DFT results

DD-r²SCAN run on cubic Sc₂O₃, complex formed by a H interstitial defect and a H interstitial defect (Hᵢ–Hᵢ), lowest formation energy configuration for each q (remark: not checked against measurements) finished: minimum principal component of the elastic dipole tensor for q = 0 (positive = expansive) = 3.2 eV, intermediate principal elastic dipole component, charge 0 (sign convention: positive = expansive) = 5.3 eV, largest principal value of the elastic dipole tensor in charge state 0 (positive for lattice expansion) = 6.3 eV
RPBE on rescaled r²SCAN geometries run on Cu (space group Fm3̄m), complex of an interstitial C atom and a substitutional Cl_Cu defect, periodic simulation cell of 108 sites (remark: not checked against measurements; only an order of magnitude, with no vibrational entropy) finished: log10 of the equilibrium association constant K = [XY]/([X][Y]) in dilute solution at 100 °C (pair and free-solute concentrations per host atom) = 3.4, log10 of the equilibrium association constant K = [XY]/([X][Y]) in dilute solution at 400 °C (pair and free-solute concentrations per host atom) = 2.3
DFT-r2SCAN run on amorphous In-Ga-Zn oxide (In:Ga:Zn = 3:1:2), O atom (bonded to 1 In and 2 Zn; 3.43 Å from the defect) at an O vacancy (charge 0; the missing O was bonded to 1 In, 1 Ga and 2 Zn; nearest metals Ga at 1.7 Å, In at 1.9 Å, Zn at 2.4 Å, Zn at 2.9 Å and Zn at 2.9 Å) (remark: such values missed their lab check; a learned potential made the glass; includes a lasting rearrangement of the glass) finished: C_Q(¹⁷O) = 4.90 MHz, quadrupolar asymmetry parameter ηQ = 0.12
rev-vdW-DF2//r²SCAN+rVV10 run on amorphous Al₂O₃ bearing 7.2 OH per nm², with adsorbed HfF₄, adsorbed without dissociation, 0.90/nm² (remark: not checked against measurements; one small patch, and a learned potential made the glass; the surface is metastable, as it has a lower form; a bond of the surface opens) finished: energy of adsorption, negative when adsorption is favorable = -2.42 eV
HSE06-D3(BJ)//r²SCAN+rVV10 run on GaN(0001), with three Cl for every four top Ga atoms, etch step *GaCl + *N + HF(g) + HF(g) → *GaCl-F + *N-H + HF(g) (HF splitting its H-F bond over GaCl and N, with a second HF as the proton's relay), 1.05 nm² cell, N site starting with 1.93, 1.94, 1.95 and 1.98 Å bonds to Ga (remark: not checked against measurements; a higher saddle may lie on the way; other bonds change too; the polar slab has an unscreened field; the product isn't quite the equation's; the saddle covers only a later part of the step; the saddle covers only part of the step) finished: Ea,rev (from an intermediate) = 0.77 eV
DFT-r2SCAN run on amorphous InGaZnO₄ quenched at 3 K/ps, O atom (bonded to 3 In and 1 Ga; 3.61 Å from the defect) at interstitial H (charge -1; as a hydroxyl; nearest metals Zn at 2.5 Å, Zn at 2.6 Å, Ga at 2.7 Å, Zn at 2.8 Å and Ga at 3.2 Å) (remark: such values missed their lab check; a learned potential made the glass; metals trap two of the electrons, and in HSE06 such forms are almost never as stable as charge +1; includes a lasting rearrangement of the glass) finished: C_Q(¹⁷O) = -2.15 MHz, quadrupolar asymmetry parameter ηQ = 0.70
transition-state theory on HSE06-D3(BJ)//r²SCAN+rVV10 run on amorphous WO₃ with 4.1 × 10¹⁴ OH/cm² (model of W native oxide), dichlorobis(cyclopentadienyl)hafnium adsorbed, A = 1.46 nm², P = 10 Pa (remark: not checked against measurements; one patch of a glass that a learned potential made) finished: log10 of the equilibrium fractional coverage by the intact molecule at 250 °C, ignoring reactions = -2.8
rev-vdW-DF2 run on Ru in place of one Rh atom in the top plane of the Rh(110) surface (remark: this method missed its lab check on pure metals) finished: E_sub (Ru replacing Rh, solid Ru and Rh as references) = 0.40 eV, ΔE_seg (this site minus the equivalent site at 5.2 Å depth) = 0.37 eV
PBEsol on rescaled r²SCAN geometries run on TiB₂ (space group P6/mmm), H hopping between interstitial positions (remark: not checked against measurements) finished: classical energy barrier to three-dimensional migration (no ZPE) = 1.59 eV, energy barrier to diffusion in 3D with zero-point vibrational energy from r2SCAN = 1.60 eV
RPBE run on rocksalt SnAs (remark: not checked against measurements; the phonons aren't converged) finished: ρ₀ × λ, isotropic constant electron mean free path = 9.84 ×10⁻¹⁶ Ω m²
r²SCAN molecular dynamics run on bare Mo(110) surface, one impact of a neutral 5 eV H atom, impact along the surface normal, target point offset 0.1 Å from the highest Mo, lateral distances 0.10 Å to top Mo and 1.47 Å to subsurface Mo (2.1 Å deep), substrate temperature 0 K (remark: one trajectory, not a mean; leaves out the loss to the electrons, which may be larger) finished: depth of the lowest point of the H trajectory below the topmost target atom (negative above it) = -1.06 Å, projectile–Mo d_min over the whole run = 1.07 Å, highest recoil energy among the slab's molybdenum atoms = 0.23 eV
transition-state theory on rev-vdW-DF2//r²SCAN+rVV10 run on a-Si₃N₄ with 4.3 NH₂/nm² and 4.3 NH/nm², MoO2Cl2 adsorbed on a full inhibitor layer of methanesulfonic acid (bound by MeSO3H + NH2* → CH3SO3* + NH3; 3.4 per nm²), less one molecule per cell,, A = 1.16 nm² per cell (remark: not checked against measurements; one patch of a glass that a learned potential made; the slab has a lower form; with estimated vibrations) finished: Arrhenius E_des for intact molecular desorption at 400 °C = 0.92 eV, common logarithm of k_des in s⁻¹ for the molecularly adsorbed species leaving intact at 250 °C = 9.3, common logarithm of k_des in s⁻¹ for the molecularly adsorbed species leaving intact at 400 °C = 11.3, common logarithm of k_des in s⁻¹ for the molecularly adsorbed species leaving intact at 550 °C = 12.6
ωB97M-V//ωB97X-D3(BJ) run on gas-phase ion-pair formation e⁻ + ZrCl3(NHtBu) → ZrCl2(NHtBu)⁺ (rearranged) + Cl⁻ + e⁻ (remark: not checked against measurements) finished: thermodynamic threshold (T = 0 K) = 8.02 eV
transition-state theory on HSE06-D3(BJ)//r²SCAN+rVV10 run on otherwise clean GaAs(001)-c(4×4)α, reaction C2H5* → H* + C2H4(g) (β-hydride elimination; the group's β H atom goes to a surface Ga atom that is two bonds from its site) at the two atoms of one dimer (Ga-C2H5 and bare As), central dimer of the block, 1.28 nm² surface cell (remark: not checked against measurements; a lower path may exist; its electronic state is in doubt; the products lie above the transition state) finished: log₁₀ of the first-order rate constant for barrier crossing at 400 °C, in s⁻¹ = 0.6, log₁₀ of the first-order rate constant for barrier crossing at 550 °C, in s⁻¹ = 2.9, log₁₀ of the first-order rate constant for barrier crossing at 700 °C, in s⁻¹ = 4.5
transition-state theory on r²SCAN+rVV10 run on bare W(110), tetrakis(dimethylamido)hafnium adsorbed on a full inhibitor layer of isopropanol (bound by iPrOH → C3H7O* + ½ H2; 4.0 per nm²), less one molecule per cell,, 1.48 nm² cell, gas at 10 Pa (remark: not checked against measurements; with estimated vibrations) finished: log10 of the equilibrium fractional coverage by the intact molecule at 250 °C, ignoring reactions = -9.1
r²SCAN-D4//PBE0-D3(BJ) run on the gas-phase reaction VOCl3 → VOCl2 + Cl finished: bond strength as the dissociation enthalpy at T = 298 K = 357.8 kJ/mol
CCSD(T)//ωB97X-D3(BJ) run on removal of CO from gaseous Rh(CO)(N₂) to leave Rh(N₂) (remark: not checked against measurements; some of this molecule's thresholds have a large triples correction) finished: bond dissociation energy (BDE) at 0 K = 2.15 eV
DFT-r2SCAN run on wurtzite AlN doped with 16.7% Y on the cation sites, with the dopants aligned in continuous columns along the c axis, no applied stress or strain, modeled with an Al₄₀Y₈N₄₈ cell finished: ε11^S (static, ⊥ c) = 9.30, static dielectric constant along c at fixed strain = 11.09
RPBE//rev-vdW-DF2 run on adsorbed chlorine atom on Si-terminated TiSi₂(111) (C54 phase) in the presence of 17.6 preadsorbed Si atoms per nm², in-plane cell area 1.36 nm² (remark: the same calculation in rev-vdW-DF2 missed its lab check on clean surfaces; the surface itself rearranges; the layer rearranges into a lower form than its reference; the layer has a lower arrangement that the search missed; the search may have missed a lower arrangement of the layer) finished: Ead (negative = bound) = -3.47 eV, adsorption energy penalty vs. the clean surface (positive = weaker binding) = -0.60 eV
RPBE on rescaled r²SCAN geometries run on TiSi (space group Pnma), freestanding [001]-oriented nanowire, 0.82 nm in diameter,, 18-atom Ti₉Si₉ repeat unit, axial transport at 300 K (remark: not checked against measurements; very sensitive to the Fermi level) finished: ballistic conductance = 1.79 G₀, conductance per unit cross-section in the ballistic limit = 0.255 ×10¹⁵ S/m², ratio of ballistic conductance per cross-sectional area to that of the bulk = 1.09, electrical conductivity normalized to the bulk value for the same constant relaxation time = 0.611, majority-spin fraction of the ballistic conductance = 39 %
transition-state theory on ωB97M-V//PBE0-D3(BJ) run on gas-phase reaction SiF3(OEt) → SiF3(OH) + C2H4 (remark: not checked against measurements) finished: common logarithm of the unimolecular rate coefficient in the high-pressure limit (s⁻¹), 200 °C = -13.4, common logarithm of the unimolecular rate coefficient in the high-pressure limit (s⁻¹), 300 °C = -8.7, common logarithm of the unimolecular rate coefficient in the high-pressure limit (s⁻¹), 400 °C = -5.3
CCSD(T)//ωB97X-D3(BJ) run on gas-phase electron-impact dissociative ionization e + ScFCl₂ → ScFCl⁺ + Cl + 2e (remark: not checked against measurements) finished: thermodynamic threshold (T = 0 K) = 12.39 eV
rev-vdW-DF2 run on solid Al2(NEt2)2H4, molecular crystal, space group P21/c, 2 formula units per primitive cell (remark: this method missed its lab check on differences between like compounds; melting and decomposition are ignored; this method overstates metal-organics' vapor pressures, on average over tenfold; a very soft mode may overstate the entropy and pressure; this functional's sublimation energies depend on the pseudopotentials) finished: log10 of the 25 °C saturation vapor pressure in Pa = -0.8, log10 of the 50 °C saturation vapor pressure in Pa = 0.4, log10 of the 100 °C saturation vapor pressure in Pa = 2.5, log10 of the 150 °C saturation vapor pressure in Pa = 4.0, temperature at which the vapour pressure of the solid reaches 1 Torr = 364 K
r²SCAN+rVV10 run on methylated amorphous SiO₂ as a model for SiOCH, with 2.8 Si–CH₃ nm⁻² and 1.4 OH nm⁻², reaction C-H* + RuO4 → C-(RuO4·H)* at a full inhibitor layer of (dimethylamino)trimethylsilane (bound by SiMe3(NMe2) + H* → SiC3H9* + C2H7N; 0.7 per nm²), A = 1.45 nm² per cell (remark: one patch of a glass that a learned potential made; the slab may have a lower form) finished: reacting H-O distance at the transition state = 1.13 Å, reacting O-C distance at the transition state = 2.30 Å, reacting C-H distance at the transition state = 1.45 Å
CCSD(T)//ωB97X-D3(BJ) run on electron-induced dipolar dissociation of gaseous Co(O)H into O⁻ and CoH⁺ (remark: not checked against measurements; some of this molecule's thresholds have a large triples correction) finished: thermodynamic threshold (T = 0 K) = 10.79 eV
B3LYP-D4/C-PCM run on intermediate in the aqueous cleavage of the Si-H bond of Si(SiH3)(CH3)(OH)-H (a cluster model of silicon with carbon) by OH⁻, 3 further explicit waters, etchant at 1 mol/L, associative path; at this point: adduct finished: Si–H(leaving group) distance = 1.493 Å
RPBE-D3//r²SCAN+rVV10 run on SiH3(NMe2) adsorbed on bare monoclinic HfO2(001), adsorbed without dissociation, 0.95/nm² (remark: not checked against measurements; the surface is metastable, as it has a lower form; at best metastable, as a reacted form is lower in r2SCAN+rVV10; a bond of the surface opens) finished: energy of adsorption, negative when adsorption is favorable = -1.48 eV
RPBE//rev-vdW-DF2 run on the reaction CCN* → CN* + C* on Al-terminated Al3Ti(110) (remark: not checked against measurements) finished: reaction energy with each species adsorbed separately = 1.38 eV
transition-state theory on optB88-vdW//r²SCAN+rVV10 run on bare NiAl(110) slab, reaction [C6H6N]* + MoCl5 → Cl* + [C6H6N]MoCl4 at a full inhibitor layer of aniline (bound by aniline → C6H6N* + ½ H2; 4.3 per nm²), A = 0.92 nm², P = 10 Pa (remark: not checked against measurements; a lower path may exist; from a constrained structure, not a true saddle; other bonds change too; the top may be a constrained point on the way into the layer; with estimated vibrations) finished: log10 of the back-reaction rate constant in s⁻¹ at 400 °C = -6.1
r²SCAN ΔSCF on r²SCAN+rVV10 geometries run on Si(100)-(2×1), with one NH2 and one H on each dimer, and every NH2 on the same side of the row, Al atom (bonded to 2 C and Cl, and to N of the surface) of intact adsorbed AlMe2Cl, coverage 0.85 per nm² (remark: not checked against measurements) finished: Al 2p3/2 binding energy shift relative to Al bonded to 2 C and Cl in gas-phase AlMe2Cl = -3.10 eV, initial-state part of the Al 2p3/2 shift (relative to Al bonded to 2 C and Cl in gaseous AlMe2Cl) = -1.56 eV, final-state (screening) part of the Al 2p3/2 shift (relative to Al bonded to 2 C and Cl in gaseous AlMe2Cl) = -1.54 eV
rev-vdW-DF2//r²SCAN+rVV10 run on bare Ru(0001) surface, reaction Ru(C6H6)(chd) → Ru(chd)* + C6H6* (Ru(C6H6)(chd) = (benzene)(1,3-cyclohexadiene)ruthenium) at a full inhibitor layer of acetic acid (bound by AcOH → C2H3O2* + ½ H2; 7.6 per nm²), A = 1.57 nm² per cell (remark: not checked against measurements; a structure isn't fully relaxed; a surface atom is drawn up, over an unknown barrier; the top may be a constrained point on the way into the layer) finished: transition-state level, with the zero of energy at the separated reactants = 5.82 eV, shift of the transition-state energy by the inhibitor, inhibited less uninhibited surface, each at its best site = 8.38 eV
r²SCAN+rVV10 with HSE06 band edges run on 2H-WS₂, substitutional Au impurity at the W site (Au_W), dopant-favourable growth limit, (Δμ_Au, Δμ_W) = (-0.18, -2.74) eV with respect to the elements (remark: a lower state may be missing; not checked against measurements) finished: defect formation energy ΔHD,q (q = -2, EF = EV) = 6.49 eV